crystal & space group & case & theory & energy of substitution [eV] \\
\hline
TiTaSi4 & F222 & Ga-on-Si substitution (14-fold site), site fraction 1/24 & SevenNet-l3i5 (machine-learned potential) & 0.40 \\